DFT results

Q: What does r²SCAN give for O vacancy with 2 added H atoms near the amorphous HfO$_{2}$/amorphous SiO$_{2}$ interface (z = 0.8 Å into amorphous SiO$_{2}$, with z = 0 at interface 1) (remark: one site in one model; not checked against measurements)?
A: The interstitial-H binding energy (positive if bound) relative to 2 separate H_i 4.0 Å into amorphous SiO$_{2}$, Fermi energy at the a-HfO$_{2}$ gap center is 1.30 eV and the E$_{B}$ (bound if positive) relative to 2 separate interstitial H atoms at 4.0 Å in a-SiO$_{2}$, for E$_{F}$ = E$_{CBM}$(a-HfO$_{2}$) is -0.85 eV.

Q: What does optB88-vdW//rev-vdW-DF2 give for the reaction SiHF* → SiF* + H* on Si-terminated ZrSi2(021) (axes c < a < b) (remark: the same calculation in rev-vdW-DF2 missed its lab check; the barrier may be too low, as DFT didn't follow the whole path)?
A: The transition-state energy relative to the adsorbed reactant is 0.25 eV.

Q: What does HSE06 on r²SCAN geometries give for an O atom (bonded to 4 Zn; 3.25 Å from the defect) at an O vacancy (charge 0; the missing O was bonded to 1 Ga and 3 Zn; nearest metals Ga at 1.5 Å, Zn at 1.6 Å, Zn at 2.7 Å, Zn at 2.8 Å and Zn at 3.1 Å) in amorphous Ga-Zn-O with Ga:Zn = 1:5 (remark: such values missed their lab check; a learned potential made the glass)?
A: The ¹⁷O quadrupole coupling constant (C_Q) is 1.07 MHz.

Task: estimate the HSE result for a N dopant on an O site in baddeleyite (zirconia) (oxygen site having 3 zirconium neighbours, mean distance 2.09 Å, excess of spin-up over spin-down worth 1 μB at charge +2 and 0 μB at charge +1, charge +2 relaxed to a metastable form) (remark: one charge is never the lowest (negative U); such values missed their lab check).
Answer: full width at half maximum of the emission band at 0 K for electron capture at charge +2 0.61 eV

Task: estimate the HSE06 ΔSCF on r²SCAN+rVV10 geometries result for a C atom (in a molecule with no bond to the surface; bonded to 3 H and C) of intact adsorbed HNEtMe on amorphous SiO$_{2}$ surface at a coverage of 4.1 OH per nm² (surface concentration Γ = 0.69 nm⁻²) (remark: not checked against measurements; one small patch, and a learned potential made the glass; the surface is metastable, as it has a lower form; at best metastable, as a reacted form is lower).
Answer: core-level C 1s binding-energy shift (relative to C bonded to 3 H and C in gaseous HNEtMe) -0.45 eV

Task: estimate the harmonic transition-state theory on RPBE//rev-vdW-DF2 result for the dissociation of adsorbed H$_{2}$O into adsorbed OH and H on Cl-precovered Rh(211) (5.6 Cl atoms per nm²) (in-plane cell area 1.07 nm²).
Answer: base-10 logarithm of the forward reaction rate constant in s⁻¹ at 200 °C 1.6, base-10 logarithm of the forward reaction rate constant in s⁻¹ at 300 °C 3.6, base-10 logarithm of the forward reaction rate constant in s⁻¹ at 400 °C 4.9, log10 k$_{b}$ (s⁻¹ per site, unit coverages) at 300 °C 7.8 and common logarithm of the reaction probability per surface collision from the gas phase at 300 °C, layer blocking not included -11.0

Q: What does HSE06 on r²SCAN geometries give for an O atom (bonded to 3 In and 1 Ga; 3.57 Å from the defect) at interstitial H (charge +1; as a hydroxyl; nearest metals Zn at 2.3 Å, Ga at 2.4 Å, In at 2.6 Å, Ga at 3.0 Å and In at 3.0 Å) in non-crystalline In–Ga–Zn oxide with [In]:[Ga]:[Zn] = 3:2:1 (remark: such values missed their lab check; a learned potential made the glass)?
A: The ¹⁷O quadrupole coupling constant (C_Q) is 2.04 MHz.

Task: estimate the DD-r²SCAN result for a P-on-Ga antisite defect in GaP (gallium phosphide) (spin state with total moment 0 μB for defect charge 0 and 1 μB for defect charge -1) (remark: other motions may carry the capture; such barriers missed their lab check, and real ones can be far lower).
Answer: Marcus barrier for valence-band hole capture by the -1 charge state 2.23 eV